Q: What does r2SCAN on r2SCAN+rVV10 geometries give for a surface Hf atom (bonded to 6 O, and to N of the adsorbate; 1.5 Å below the adsorbate-free surface's top heavy atom) beside the adsorbed product of the step O-H* + O-Hf(NEt2)3* → (O)2Hf(NEt2)2* + HNEt2 (earlier: Hf(NEt2)4 binds at O-H and loses NEt2 as HNEt2) on hydroxylated m-HfO2(-111) with terminal and bridging OH coverages of 2.3 and 2.3 nm⁻² (coverage 0.76 per nm²) (remark: the product may have lower forms)?
A: The Bader charge on Hf in the ground state is 2.63 e and the Bader charge of Hf with the core hole (hole charge included) is 2.75 e.